Calculated properties

Q: What does r2SCAN+U give for Na2LiCeI6 (sodium lithium cerium iodide) (R3)?
A: The ΔH_f is -1.5 eV/atom.

Task: estimate the r2SCAN+rVV10 result for CaAl2Br8 (calcium aluminum bromide) (C2/c).
Answer: ΔH_f -1.5 eV/atom

Task: estimate the r2SCAN result for Cl1 H1 I2 K2 O6 (Pca2_1).
Answer: ΔH_f -1.0 eV/atom

Task: estimate the r2SCAN result for Ba3Sn5 intermetallic (Cmcm).
Answer: ΔH_f -0.7 eV/atom

Q: What does r2SCAN give for NaCuUS4 (sodium copper uranium sulfide) (P2_1/m)?
A: The ΔH_f is -1.2 eV/atom.

Task: estimate the r2SCAN+U result for Tl2InNpI6 (thallium indium neptunium iodide) (R3).
Answer: ΔH_f -1.0 eV/atom

Task: estimate the r2SCAN result for Cl1 F4 Fr1 (Immm).
Answer: ΔH_f -1.5 eV/atom

Task: estimate the r2SCAN+rVV10 result for Cu5Ge2Te7 (C2).
Answer: ΔH_f -0.1 eV/atom